bixbyite In2O3 [Ia-3], S on O's site, charge +1, spin 1/2, about C1 symmetry, nucleus: In with 6 O at 2.12 to 2.25 Å, 3.57 Å from the atom with the most spin by r2SCAN on HSE06 geometries (remark: this charge is never the stable one) → e²Qq/h of ¹¹⁵In 129 MHz, net unpaired spin inside the atomic Voronoi polyhedron -0.004 electrons
clean rutile TiO2(110) surface, surface Ti atom (bonded to 6 O; 1.1 Å below the surface's top heavy atom; one of 6 alike) by r2SCAN ΔSCF on r2SCAN+rVV10 geometries (remark: its calibration, in a metal, may not carry over; less sure for a transition metal in a compound) → EB(Ti 2p3/2) (E_vac = 0, calibrated to one experimental line) 463.20 eV